Computed values

According to ωB97X-D3(BJ), gaseous CrO2Br2⁺ (doublet, rearranged, cation of: dibromodioxochromium) has a net atomic charge of chromium in the Hirshfeld scheme of 0.76 e, a minimum Hirshfeld atomic charge q(O) of -0.18 e, a most positive oxygen Hirshfeld atomic charge of -0.13 e, a minimum Hirshfeld atomic charge q(Br) of 0.11 e, a most positive bromine Hirshfeld atomic charge of 0.44 e and a Cr Hirshfeld spin population of 1.23.
At the ωB97X-D3(BJ) level, gaseous CrCl3⁺ (triplet, cation of: chromium trichloride) shows a net atomic charge of chromium in the Hirshfeld scheme of 0.75 e, a minimum Hirshfeld atomic charge q(Cl) of 0.07 e, a most positive chlorine Hirshfeld atomic charge of 0.12 e, a Cr Hirshfeld spin population of 2.13, a minimum Hirshfeld spin population on any Cl atom of -0.13 and a highest Cl Hirshfeld spin population of 0.00.